When the (11-20) surface of CoAg2Cu3 (P-3m1) (8.0 Å film) is calculated with GAM (remark: doubtful: it includes the strain energy of another functional's geometry), the E$_{surf}$ is 1.02 J/m2. When the (11-20) surface of HfV3C4 (R-3m) (6.0 Å film) is calculated with r²SCAN+SOC (remark: doubtful: it includes the strain energy of another functional's geometry), the E$_{surf}$ is 3.08 J/m2. When a (110)-oriented InV$_2$ surface (I4/mmm, tetragonal) (6.7 Å film) is calculated with DFT (LDA) (remark: doubtful: it includes the strain energy of another functional's geometry), the E$_{surf}$ is 2.11 J/m2. When a (100)-oriented AuLa$_2$Rh$_2$ surface (P4/mbm, tetragonal) (11.1 Å film) is calculated with SevenNet-l3i5 (machine-learned potential), the E$_{surf}$ is 0.83 J/m2.